Simulation summary

We ran DFT (PBEsol) on KLaRu2O6 [C2/m] and found that its ΔH_f is -1.5 eV per atom.
We ran DFT (r2SCAN) on Mn4Ni [I4/m] (remark: doubtful: it includes the strain energy of another functional's geometry) and found that its ΔH_f is 0.4 eV per atom.
We ran DFT (LDA) on C22H24Te4 [P-1] (remark: doubtful: it includes the strain energy of another functional's geometry) and found that its ΔH_f is 0.0 eV per atom.
When Pb2CaNP [P4/mmm] is calculated with RPA@r2SCAN, the ΔH_f is 0.1 eV per atom.
We ran PET-OMat-S (machine-learned potential) on Zr4CoSi4 [C2/m] and found that its ΔH_f is -0.9 eV per atom.
When BiO2 [P4_2/mnm] (started as Imma) is calculated with MS-B86bl, the ΔH_f is -0.8 eV per atom.
When ZrGe [F-43m] is calculated with RPA@r2SCAN, the ΔH_f is 0.3 eV per atom.
When Sr2Pt3AuPb4 [P-4m2] is calculated with DFT (r2SCAN), the ΔH_f is -0.5 eV per atom.
We ran SevenNet-l3i5 (machine-learned potential) on Ru3PdGa4 [R-3m] and found that its ΔH_f is -0.4 eV per atom.
When ZrAu2Al [P6_3/mmc] is calculated with SOGGA, the ΔH_f is -0.6 eV per atom.
We ran DFT (LDA) on Rh2B3 [P6_3/mmc] and found that its ΔH_f is -0.2 eV per atom.
When Zr2InTe4 [P2/m] is calculated with MACE-MPA-0 (machine-learned potential), the ΔH_f is -0.8 eV per atom.
When Sc6Bi4SeS [C2] is calculated with PET-MAD-S 1.6 (machine-learned potential), the ΔH_f is -1.2 eV per atom.
We ran hybrid DFT (HSE06) on Ti8NiCd3 [P4/mmm] (remark: doubtful: it includes the strain energy of another functional's geometry) and found that its ΔH_f is -0.1 eV per atom.
When Cd3MgS2Te2 [Pmm2] is calculated with PET-MAD-S 1.6 (machine-learned potential), the ΔH_f is -0.8 eV per atom.
When TiCu2Zn [P4/mmm] is calculated with DFT (PBEsol), the ΔH_f is -0.1 eV per atom.
When ScGa2AlN4 [Pmm2] is calculated with DFT (PBEsol), the ΔH_f is -1.1 eV per atom.
We ran r2SCAN-L on HfPd3Te2Se6 [P1] (remark: doubtful: it includes the strain energy of another functional's geometry) and found that its ΔH_f is -0.5 eV per atom.
When CdIn4Se7 [C2/c] is calculated with rMS-RPBEl (remark: doubtful: it includes the strain energy of another functional's geometry), the ΔH_f is -0.4 eV per atom.
When PbNb2S6 [P-31m] is calculated with DFT (r2SCAN), the ΔH_f is -0.9 eV per atom.
When HfMoSi3C5 [P3m1] is calculated with hybrid DFT (HSE06) (remark: doubtful: it includes the strain energy of another functional's geometry), the ΔH_f is 0.0 eV per atom.
We ran RPA@r2SCAN on ordered Cd0.2Mg0.8O [I4/mmm] and found that its ΔH_f is -2.6 eV per atom.
When K5H4Br [R-3m] is calculated with PET-MAD-S 1.6 (machine-learned potential), the ΔH_f is -0.6 eV per atom.
We ran DFT (r2SCAN) on NbRu2Co [Pmm2] and found that its ΔH_f is -0.1 eV per atom.
When Zn4HgSeTe4 [I4mm] is calculated with DFT (PBEsol), the ΔH_f is -0.2 eV per atom.
When PtIn7 [Fm-3m] is calculated with MACE-MPA-0 (machine-learned potential), the ΔH_f is 0.0 eV per atom.
When Ti4NiAg [P4/mmm] is calculated with r2SCAN+rVV10, the ΔH_f is -0.2 eV per atom.
When ordered YAs0.5Sb0.5 [R-3m] is calculated with hybrid DFT (HSE06) (remark: doubtful: it includes the strain energy of another functional's geometry), the ΔH_f is -1.6 eV per atom.
We ran DFT (r2SCAN) on TaOsAgO6 [P312] (remark: doubtful) and found that its ΔH_f is -1.6 eV per atom.
When CsLiTlBi [R3m] is calculated with DFT (LDA), the ΔH_f is -0.4 eV per atom.
When CaLiSeF [P4/nmm] is calculated with hybrid DFT (HSE06), the ΔH_f is -2.6 eV per atom.
When Hf5VC6 [C2/m] is calculated with PET-OMAD-S (machine-learned potential), the ΔH_f is -0.9 eV per atom.